Crystal  Space group  System  Method  Remark  Result
(110)-oriented Al3Sc surface  Pm-3m, cubic  outer planes as cut: Al2/AlSc/Al2/AlSc at depths of 0.0/1.4/2.9/4.3 Å  RPBE//rev-vdW-DF2  not checked against measurements  E_vac − EF 3.98 eV
H-decorated O vacancy near the interface of amorphous HfO2 on amorphous InGaZn4O7  -  1.8 Å deep in a-HfO2, measured from interface 1  hybrid DFT (HSE06)  one site in one model  spin-only total magnetic moment of the supercell, charge state +1 0.00 Bohr magnetons; closest-neighbor bond length of the H atom, to Hf, charge state +1 2.036 Å; q_IAO(H), charge state +1 -0.32 e
bare α-Al2O3(1-102)  -  etch step HCl(g) → Cl (on 1 Al) + H (on 1 O) (HCl splitting its H-Cl bond, starting over Al and O), 1.22 nm² cell  r2SCAN+rVV10  -  zero-point energy correction to the pre-reaction adsorption energy 0.05 eV; ΔE_ZPE for the reaction, from isolated reactants to product 0.16 eV
2H-MoTe2  P63/mmc  N on Te's site  hybrid DFT (HSE06)  not checked against measurements  most positive stable charge 0.00 e; minimum stable charge state -1 e
bare TiN(100)  -  reaction RuO4 → RuO3* + O* at a full inhibitor layer of benzenethiol (bound by PhSH → C6H5S* + ½ H2; 2.8 per nm²), less one molecule per cell,, 1.78 nm² cell, gas at 10 Pa  transition-state theory on rev-vdW-DF2//r2SCAN+rVV10  not checked against measurements; from a constrained structure, not a true saddle; other bonds change too; the inhibitors move aside, over an unknown barrier; with estimated vibrations  log10 of the reverse rate constant in s⁻¹ at 250 °C 8.6
zinc-blende BP  F-43m  interstitial F  DD-RSH-CAM  -  shortest F–B bond length, q = +1 1.45 Å; shortest F–B bond length, q = 0 1.40 Å; shortest F–P bond length, q = -1 2.00 Å
Al-doped polar orthorhombic HfO2 (Pca2₁) with Al on 18.8% of cation sites and charge-compensating vacancies on 4.69% of O sites  -  σ = 0, Hf26Al6O61 SQS (one configuration), lowest path found for P reversal of 32 f.u., no constraint on the path  HSE06 on r2SCAN+rVV10 geometries  the polar phase is strongly distorted  calculated VBM–CBM gap (at the transition state) 5.65 eV
gas-phase dissociative ionization e⁻ + TiCpBr3 → TiCpBr2 + Br⁺ + 2 e⁻  -  -  B2GP-PLYP-D3(BJ)//ωB97X-D3(BJ)  not checked against measurements  0 K thermochemical threshold energy 14.98 eV
amorphous 3:1:2 indium-gallium-zinc oxide  -  O atom (neighbours Ga at 1.87 Å (which has 4 O), In at 2.17 Å (5 O), In at 2.21 Å (6 O); 2.96 Å from the defect) at an O vacancy (charge 0; the missing O was bonded to 1 In, 1 Ga and 2 Zn; nearest metals Ga at 1.7 Å, Zn at 1.8 Å, Zn at 1.9 Å, In at 2.6 Å and Ga at 3.3 Å)  HSE06 ΔSCF on r2SCAN geometries  not checked against measurements; a learned potential made the glass  oxygen 1s core-level binding energy minus its mean value in the film without defects 0.22 eV
amorphous 1:1:4 indium-gallium-zinc oxide  -  O atom (neighbours Ga at 1.89 Å (which has 4 O), Zn at 1.99 Å (4 O), Zn at 2.02 Å (4 O), In at 2.34 Å (5 O); 2.91 Å from the defect) at an O vacancy (charge +1; the missing O was bonded to 1 In, 1 Ga and 1 Zn; nearest metals In at 1.9 Å, Zn at 2.2 Å, Ga at 2.8 Å, Zn at 3.1 Å and Zn at 3.3 Å)  DFT (r2SCAN)  a learned potential made the glass; it may ionize in a larger cell; this form is never the stable one in HSE06  s-projected atomic spin population (PAW sphere) 0.011 electrons; spin-up minus spin-down p occupancy of the atom's PAW sphere 0.033 electrons
gas-phase dissociation InH2(OiPr)⁺ → InH2 + OiPr⁺ (rearranged)  -  -  ωB97M-V//ωB97X-D3(BJ)  not checked against measurements  ΔE of dissociation at 0 K 0.39 eV
initially bare Ir(111), after adsorbing 1.3 I per nm²  -  0.76 nm² cell  r2SCAN+rVV10  -  average net charge from Bader analysis per added I atom in the fcc hollow position, coordinated by 3 Ir 0.04 e; mean I–Ir bond distance for I adsorbed in an fcc hollow and coordinated to 3 Ir 2.697 Å